DFT results

When Sn_Ga with an additional F near the a-SiO₂/a-InGaZnO₄ interface, model 2 (a-InGaZnO₄ side of interface 1, d = 2.5 Å) is calculated with TASK (remark: one site in one model; one charge is only metastable; the glass itself may hold the carrier; includes a wider rearrangement of the stack; its depth differs with its charge; the same calculation in HSE06 missed its lab check), the Fermi level above the amorphous InGaZnO₄ VBM at which charge states +2 and 0 have equal formation energy is -0.65 eV.